Computed values

TaNb5Mo6 (Immm) | rev-vdW-DF2 (remark: doubtful: it includes the strain energy of another functional's geometry) | E_form: -0.14 eV atom⁻¹
cadmium pyroarsenate (P-1) | LAK (remark: doubtful: it includes the strain energy of another functional's geometry) | E_form: -1.56 eV atom⁻¹
ordered InTe0.5Se0.5 (Cm), freestanding sheet, 1 monolayer | r²SCAN+D3(BJ) | E_form: -0.40 eV atom⁻¹
Ti3Ir2NiIn2Al (Amm2) | GGA-PBEsol | E_form: -0.60 eV atom⁻¹
BaAl2Ge2 (I4/mmm) | r²SCAN (remark: doubtful: it includes the strain energy of another functional's geometry) | E_form: -0.44 eV atom⁻¹
ordered In0.75Al0.25P (R-3m) | r²SCAN | E_form: -0.15 eV atom⁻¹
Sr3Cu2Sn4 (C2/m) | BEEF-vdW (remark: doubtful: it includes the strain energy of another functional's geometry) | E_form: -0.45 eV atom⁻¹
Hf4NiPtSi6 (Fmm2) | r²SCAN | E_form: -0.70 eV atom⁻¹
LaYSeS (R3m) | GGA-PBEsol | E_form: -2.09 eV atom⁻¹
Cu2HgSiS4 (I-42m) | r²SCAN | E_form: -0.50 eV atom⁻¹
Hf6Zr2C4N (C2/m) | HSE | E_form: -1.01 eV atom⁻¹
Ta4Ga2N (Pbam) | PET-MAD-S 1.6 (machine-learned potential) | E_form: -0.53 eV atom⁻¹